Computed values

| Crystal | Space group | Functional | Remark | Energy of mixing ΔE_mix (reference states: Y5Ga4 and Y5Ge4, both in space group C2/m) [meV per atom] |
|---|---|---|---|---|
| Ga3Y5Ge | Cm | N12 | doubtful: it includes the strain energy of another functional's geometry | -8.726 |
| GaY5Ge3 | Cm | optB88-vdW | doubtful: it includes the strain energy of another functional's geometry | -16.47 |